BaV2PdO8 (P-3) | r2SCAN | ΔHf: -2.2 eV/atom
ScAgZn2 (Fm-3m) | PBEsol | ΔHf: -0.3 eV/atom
ZnHgSeTe (P3m1) | r2SCAN | ΔHf: -0.4 eV/atom
Pb2HgZnTe4 (Pmm2) | PBEsol | ΔHf: -0.1 eV/atom
Cd5MgS4Se2 (Pmm2) | SevenNet-0 (machine-learned potential) | ΔHf: -0.7 eV/atom
HfTi2Hg3 (P4/mmm) | r2SCAN | ΔHf: 0.0 eV/atom
NaAg2AlF6 (Fm-3m) | HSE06 | ΔHf: -2.5 eV/atom
Rb2HgSe2 (I4/mmm) | SOGGA11 (remark: doubtful: it includes the strain energy of another functional's geometry) | ΔHf: -0.7 eV/atom
BaVN2 (P4/nmm) | SevenNet-0 (machine-learned potential) | ΔHf: -1.0 eV/atom
YMgAl (P-62m) | rev-vdW-DF2 | ΔHf: -0.2 eV/atom
Cd2AsBr (I-42d) | PET-OMAD-S (machine-learned potential) | ΔHf: -0.4 eV/atom
Ga3Al2N5 (I-4m2) | PBEsol | ΔHf: -0.9 eV/atom
CdHe2SnF6 (Fm-3m) | LDA | ΔHf: -2.0 eV/atom
Ta2Tl (I4/mmm) | MS1 | ΔHf: 0.3 eV/atom
Cd3Sn3S2Se4 (P-3m1) | HSE06 (remark: doubtful: it includes the strain energy of another functional's geometry) | ΔHf: -0.5 eV/atom
ZrTaNbSi6 (P2) | PBEsol | ΔHf: -0.6 eV/atom
Ca2NH (R-3m) | PET-OMAD-S (machine-learned potential) | ΔHf: -0.9 eV/atom
WPO4 (Amm2) | HSE06 | ΔHf: -1.7 eV/atom
TaNb5N3 (Cm) | HSE06 | ΔHf: -1.1 eV/atom
TaPdCu (P-6m2) | MACE-MPA-0 (machine-learned potential) | ΔHf: -0.2 eV/atom
In2BiSbSe4Te2 (Cm) | r2SCAN+D3(BJ) | ΔHf: -0.5 eV/atom
LiIBr2 (P63/mmc) | PBEsol | ΔHf: -1.0 eV/atom
IrZnIn2 (P63/mmc) | LDA (remark: doubtful: it includes the strain energy of another functional's geometry) | ΔHf: -0.2 eV/atom
BaSr2O3 (Cmcm) | r2SCAN+D3(BJ) | ΔHf: -2.9 eV/atom
AuPS2 (Pm) | BEEF-vdW | ΔHf: -0.2 eV/atom
SrAg2AlGe (Imm2) | PET-OMat-S (machine-learned potential) | ΔHf: -0.3 eV/atom
InGa6As4Sb3 (Cm) | rev-vdW-DF2 (remark: doubtful: it includes the strain energy of another functional's geometry) | ΔHf: -0.2 eV/atom
MgPtCuIn (F-43m) | optPBE-vdW | ΔHf: -0.4 eV/atom
MgY2ScP (P4/mmm) | SevenNet-0 (machine-learned potential) | ΔHf: -0.6 eV/atom
MgAg2GeS4 (P-42m) | r2SCAN | ΔHf: -0.6 eV/atom
In4Al2NSbAs4 (Pm) | mBEEF (remark: doubtful: it includes the strain energy of another functional's geometry) | ΔHf: -0.2 eV/atom
Cu2As (P4/nmm) | rev-vdW-DF2 (remark: doubtful: it includes the strain energy of another functional's geometry) | ΔHf: 0.0 eV/atom